Calculated properties

* Pt2Ni2Ge3Si in Pm: DFT-LDA calculated energy band gap 0.00 eV
* ordered Sr0.5Ca0.5Ti2O5 in P1, -3% biaxial strain in the (100) plane, other dimensions held: HSE12 calculated energy band gap 5.02 eV
* Cr2OTeBr2 in Pmmn, at 1 GPa: r2SCAN+rVV10 calculated energy band gap 0.00 eV
* Mg2CuGaSe4 (magnesium copper gallium selenide) in I-4, at 6 GPa: TASK calculated energy band gap 2.65 eV
* SbOCl in P4/nmm, on the lattice of GdOCl: HSE06 hybrid DFT calculated energy band gap 2.45 eV
* ordered CaHf0.5Ti1.5Ir2 in C222, on the lattice of Ca2HfZr3Ir4: r2SCAN meta-GGA calculated energy band gap 0.00 eV
* Al4In2N3As3 in P3m1: TM calculated energy band gap 0.00 eV
* Bi2TeO6 in Cmce: HSE06 hybrid DFT calculated energy band gap 2.54 eV